## H-covered In0.5Ga0.5P(001)-2×2, band of the P-Zn stretch of Zn bonded to C and P (mixed with the motion of the slab's own bonds; one mode per cell) at the reacting site after the step Zn(CH3)2(g) + H* → ZnCH3* + CH4(g) (at a surface P atom; with one H on each dimer), 1.3 nm² cell
rev-vdW-DF2 results
remark: the product may have lower forms
mean bond distance of the stretching bonds: 2.272 Å

## Nb2N (diniobium nitride) [P-31m, #162], K diffusing by the vacancy mechanism, on Nb's site, paired with a vacancy of Nb, rich limits set by the pure elements or spontaneous vacancies, ignoring other compounds
PBEsol on r2SCAN geometries results
remark: the same calculation in r2SCAN missed its lab check; diffusion in real samples may be far faster
diffusion activation energy at the equilibrium vacancy concentration under Nb-rich conditions: 6.18 eV
diffusion activation energy at the equilibrium vacancy concentration under N-rich conditions: 4.57 eV

## cubic boron arsenide [F-43m, #216], As–Si complex (As_B–Si_B), in its lowest form at each charge
DD-r2SCAN results
remark: not checked against measurements
algebraically smallest eigenvalue of Pij, the elastic dipole tensor, in the -1 charge state with EF at the valence-band edge (positive if the crystal expands): 23.7 eV
middle principal elastic dipole moment at charge -1, Fermi level at VBM (sign convention: positive expands the crystal): 26.1 eV
largest principal value of the elastic dipole tensor in charge state -1 with the Fermi level at the VBM (positive for lattice expansion): 32.7 eV

## wurtzite GaN [P63mc], As on N's site next to B on Ga's site, charge +1, Cs symmetry, atom: the defect's B, with 3 N and 1 As as neighbours
DFT (r2SCAN) results
largest eigenvalue of the on-site force-constant matrix (all other atoms held fixed): 19.0 eV/Å²
self-force constant along the middle principal axis with the rest of the lattice frozen: 18.5 eV/Å²
self-force constant along the softest principal axis with the rest of the lattice frozen: 13.1 eV/Å²

## the aqueous cleavage of the Ge-O bond of Ge(OH)F2-OSiH3 (a cluster model of SiGe's oxide) by H2O2 (keeping its O-O bond), 3 further explicit waters, etchant at 1 mol/L, associative path
ωB97M-V/SMD//B3LYP-D4 results
remark: this method missed its lab check
electronic energy of the entrance-channel complex relative to the separated-reactant asymptote: -38.0 kJ mol⁻¹
electronic energy of the first intermediate (adduct) relative to the separated reactants: -53.2 kJ mol⁻¹
electronic energy change from the isolated reactants to transition state 2 (hydrogen transfer): -50.6 kJ mol⁻¹
ΔEel(separated reactants → adduct IM2): -58.8 kJ mol⁻¹
electronic energy of TS3 (Ge–O bond formation) relative to separated reactants: -33.8 kJ mol⁻¹
ΔE_elec of the adduct intermediate Int3 vs. separated reactants: -50.4 kJ mol⁻¹

## TiAl (titanium aluminide) [P4/mmm, #123], freestanding 1.27 nm thick membrane with (110) surface orientation, made, indices of the four-atom cell, 9 atomic layers, both faces Al-terminated, 300 K, current along [001]
DFT (r2SCAN) results
remark: not checked against measurements; a lower magnetic state may have been missed
Sharvin conductance per width GSh/W at a Fermi-level offset of -0.2 eV: 9.40 G₀/nm
Sharvin conductance per width GSh/W at a Fermi-level offset of -0.1 eV: 9.37 G₀/nm
Sharvin conductance per width GSh/W at a Fermi-level offset of +0.1 eV: 8.62 G₀/nm
Sharvin conductance per width GSh/W at a Fermi-level offset of +0.2 eV: 9.86 G₀/nm

## reaction RuCp(CO)2* → Ru(CO)2* + (Cp)* on Ru(10-11)
rev-vdW-DF2 results
remark: a much lower path may exist; DFT didn't follow the whole path
length of the breaking Ru-C bond in the transition state: 2.16 Å
abs(ν_imag) at the TS, rigid slab: 25 cm^-1
Bader charge on the adsorbate in the transition state (net): -0.89 e
ΔE_ZPE‡ for the forward reaction: -0.11 eV

## polar orthorhombic (Pca21) HfO2 with La on 12.5% of the cation sites, Si on 6.25% of the cation sites and compensating vacancies on 3.12% of the O sites, stress-free, one quasi-random Hf26La4Si2O62 cell
r2SCAN+rVV10 results
remark: not checked against measurements
lattice parameter a: 5.260 Å
unit-cell parameter b: 5.105 Å
lattice constant c: 5.125 Å

## reaction H2O2 + GeF2(OH)(OSiH3) → GeF2(OH)(OOH) + SiH3(OH) in aqueous solution, undissociated molecules at 1 mol/L in pure water, no explicit solvent
PBE0-D3(BJ)/SMD//B3LYP-D4 results
remark: checked against only a few measurements
reaction free energy at 25 °C: 26.1 kJ mol⁻¹

## individual Re atom on a free-standing 1H-MoTe2 membrane with a single-atom Mo vacancy
HSE06+rVV10 on r2SCAN+rVV10 geometries results
remark: not checked against measurements; a trap on the path costs more to leave; leaving the opening costs more
activation energy for penetration of the sheet from the site where it lands: 0.67 eV

## clean MgO(100), ordered monolayer of the amine C18H39N (R-NH2 → RNH2*, R = octadecyl)
BEEF-vdW on rev-vdW-DF2 geometries results
remark: not checked against measurements; a small difference, which magnifies errors
incremental reaction energy per added molecule (3.25 → 3.79 nm⁻², negative if exothermic): -0.8 eV
incremental reaction energy per added molecule (3.79 → 4.55 nm⁻², negative if exothermic): -1.9 eV

## bare tetragonal SrTiO3(001), SrO-ended, ordered monolayer of the alcohol C12H26O (R-OH → RO* + H*, R = dodecyl, H* on a surface anion), 3.3 molecules per nm², 1 per cell
r2SCAN+rVV10 on rev-vdW-DF2 geometries results
remark: not checked against measurements
per-molecule reaction energy ΔEr (from the uncoated surface and gaseous reactant, ΔEr < 0 favorable): -2.34 eV

## β-Si3N4(0001) with 6.0 NH2 and 6.0 NH per nm², band of the C-H stretch of CH bonded to two C and Ru (5 modes per cell) at the reacting site after the step N-H* + RuCp2 → N-Ru(C5H5)* + CpH, 1.5 nm² cell
rev-vdW-DF2 results
remark: the product may have lower forms
mean bond distance of the stretching bonds: 1.090 Å

## CHCC* → CCC* + H* over the clean Al-terminated D023-ZrAl3(110) surface
rev-vdW-DF2 results
length of the breaking C-H bond in the transition state: 1.70 Å
abs(ν_imag) at the TS, rigid slab: 1061 cm^-1
Bader charge on the adsorbate in the transition state (net): -3.05 e
ΔE_ZPE‡ for the forward reaction: -0.14 eV

## Ge(100)-(2×1), with one OH and one H on each dimer, and every OH on the same side of the row, band of the Ge-O stretch of OH bonded to Ge (3 modes per cell) at the reacting site before the step O-H* + MoO2Cl2 → O-MoO2Cl* + HCl, 1.3 nm² cell
r2SCAN+rVV10 results
mean bond distance of the stretching bonds: 1.812 Å
longitudinal Cartesian force constant between the bonded atoms: 19.5 eV/Å²

## α-AlF3(01-12) at its sixfold site, ligand transfer F* + TiCl4 → Cl* + TiFCl3, which hands Cl to a top Al atom (originally bonded to 6 F; already with 2 Cl in place of as many F), 1.92 nm² cell
ωB97M-V//r2SCAN+rVV10 results
remark: not checked against measurements
adsorption energy E_ads prior to reaction, with negative values for exothermic adsorption: -1.55 eV

## amorphous In-Ga-Zn oxide (In:Ga:Zn = 1:2:1), O atom (bonded to 2 In and 1 Ga; 3.02 Å from the defect) at interstitial H (charge -1; as H on metal; nearest metals Ga at 1.7 Å, In at 2.1 Å, Zn at 3.5 Å, Ga at 3.6 Å and Ga at 3.8 Å)
DFT (r2SCAN) results
remark: not checked against measurements; a learned potential made the glass; usually not the lowest form at this charge; includes a lasting rearrangement of the glass; without the cell's charged background, about 0.2 eV higher per unit of positive charge; with the core hole its sign may differ
initial-state O 1s binding energy relative to the average for oxygen in the defect-free film: -0.40 eV
initial-state O 1s core-level binding energy shift relative to the same atom in the defect-free structure: 0.21 eV

## ZnTe:Br (F-43m, N_Br = 5.6×10²⁰ cm⁻³, 3.12% of Te sites), periodic array of neutral dopants, at the undoped r2SCAN+rVV10 lattice, no spin-orbit coupling
HSE06 on r2SCAN geometries results
remark: this method missed its lab check; the sampled k-points may miss some valleys
electron optical mass: 0.250 mₑ
unscreened Drude plasma energy: 1.75 eV

## reaction MoCp2* → Mo(Cp)* + (Cp)* on Si-terminated hexagonal MoSi2(10-11)
RPBE//rev-vdW-DF2 results
remark: this method puts whole depositions too far uphill; the surface itself rearranges
energy change of the surface reaction, each species adsorbed on its own: -0.61 eV

## Ca-substituted perovskite SrTiO3 (4 Ca on Sr sites per 8 formula units), one quasi-random cell, (111) film clamped to the lattice of SrRuO3, space group P1, pseudocubic axes a ≤ b ≤ c
PBEsol on r2SCAN+rVV10 geometries results
remark: not checked against measurements
average Born effective charge of Ti along the a axis: 6.78 e
average Born dynamical charge of Ti along b: 6.67 e
average c-axis Born charge of titanium: 5.77 e
average Born effective charge of O along the a axis: -3.10 e
average Born dynamical charge of O along b: -3.07 e
average c-axis Born charge of oxygen: -2.78 e

## SiHCl3* → SiHCl2* + Cl* on O-precovered, Si-terminated tetragonal WSi2(112) (12.9 O/nm²), 1.24 nm² cell
harmonic transition-state theory on r2SCAN+rVV10//rev-vdW-DF2 results
remark: the same calculation in rev-vdW-DF2 missed its lab check on clean surfaces' barriers; the surface itself rearranges; may include a further rebuilding of the surface; the barrier may be too low, as DFT didn't follow the whole path
log10 kf(200 °C) in s⁻¹: -2.8
log10 kf(300 °C) in s⁻¹: -0.2
log10 kf(400 °C) in s⁻¹: 1.7
common logarithm of the rate constant of the back reaction in s⁻¹ per site, at 300 °C and unit coverages: -3.6
log10(sr) at 300 °C, with sr the reactive sticking coefficient without blocking by the layer: -11.9

## wurtzite AlN with B on 4.17% of the cation sites and Lu on 4.17% of the cation sites, stress-free, one quasi-random Al44B2Lu2N48 cell
HSE06 on r2SCAN+rVV10 geometries results
remark: this method missed its lab check
calculated bandgap (counting any defect levels): 5.48 eV

## glassy Ga2O3, O atom (bonded to 3 Ga; 2.81 Å from the defect) at an O vacancy holding one H (charge +1; as H on metal; the missing O was bonded to 3 Ga; nearest metals Ga at 1.9 Å, Ga at 2.2 Å, Ga at 2.6 Å, Ga at 2.7 Å and Ga at 2.9 Å)
HSE06 on r2SCAN geometries results
remark: such values missed their lab check; a learned potential made the glass
NQCC C_Q for ¹⁷O: 3.63 MHz

## cyclo[CH2CH2CH2CH2CH2CH2]* → cyclo[CH2CH2CH2CH2CH2CH]* + H* on the Si/Ti-terminated C54-TiSi2(131) surface (axes a < b < c)
optB88-vdW//rev-vdW-DF2 results
remark: the same calculation in rev-vdW-DF2 missed its lab check
activation energy from the adsorbed reactant: 0.96 eV
transition-state energy relative to the gas-phase reactant: 0.06 eV

## a-In–Ga–Zn–O with cation ratio In:Ga:Zn = 4:1:1, In atom (bonded to 5 O at 2.07 to 2.21 Å), defect-free, quenched sample 5
LAK on r2SCAN geometries results
remark: such values missed their lab check, which had only other elements; a learned potential made the glass
¹¹⁵In quadrupolar coupling constant C_Q: 234 MHz

## an extra Ta atom in fluorosilicate glass (SiOF) with 7% F, charge +1, Fermi level at mid-gap, mean over cells' lowest sites
HSE06 on r2SCAN geometries results
remark: not checked against measurements; the glass is a bond-switching model
insertion energy relative to an isolated Ta atom: -3.88 eV

## formation of IrH(CH3)Cl(CO)2 from IrCl(CO)2 and CH4 by gas-phase oxidative addition
ωB97X-D3(BJ) results
molar reaction entropy ΔrS at T = 298 K and p = 1 bar: -132.1 J/(mol K)
zero-point energy correction to the reaction enthalpy: 1.2 kJ mol⁻¹

## cuprite cuprous oxide, Cl–H complex (Cl_O–H_i), charge -2, C1 symmetry, local vibrational mode: the 3rd highest of 3
PBEsol at r2SCAN's lattice results
remark: the structure may be metastable in r2SCAN
harmonic vibrational frequency: 958 cm^-1

## gas-phase dissociative ionization e⁻ + TaCl4(NHMe) → TaCl4 + NHMe⁺ (rearranged) + 2 e⁻
CCSD(T)//ωB97X-D3(BJ) results
remark: not checked against measurements
thermodynamic threshold (T = 0 K): 9.49 eV

## amorphous indium-gallium oxide (1:1 In:Ga), O atom (bonded to 2 In and 2 Ga; 2.91 Å from the defect) at interstitial H (charge +1; as a hydroxyl; nearest metals Ga at 2.5 Å, In at 2.6 Å, In at 2.9 Å, Ga at 3.1 Å and Ga at 3.2 Å)
DFT (r2SCAN) results
remark: such values missed their lab check; a learned potential made the glass; the sign means little, as η is near 1
NQCC C_Q for ¹⁷O: -2.36 MHz
asymmetry parameter η of the electric field gradient tensor: 0.96

## HfZrO4 [Pc], Au on Hf's site, polar orthorhombic phase, Hf and Zr in alternate (001) planes, charge 0, spin 1/2, about C1 symmetry, nucleus: O with 1 Au at 2.05 Å, 1 Hf at 2.19 Å and 2 Zr at 2.20 to 2.32 Å, 2.56 Å from the atom with the most spin
PBEsol on HSE06 geometries results
a_iso(¹⁷O): -10.8 MHz
¹⁷O anisotropic hfi parameter (A∥ − a)/2: -5.39 MHz
¹⁷O quadrupole coupling constant: -6.00 MHz
Voronoi spin population of the atom: 0.030 electrons

## the gas-phase abstraction MoH2(EtCp)2 + CH3 → MoH2(cyclo[C(CH2CH2)CHCHCHCH])(EtCp) + CH4
PBE0-D3(BJ)//ωB97X-D3(BJ) results
remark: the same calculation in ωB97M-V missed its lab check on activation energies
ΔH‡(298 K) relative to separated reactants on the doublet surface: 42.1 kJ mol⁻¹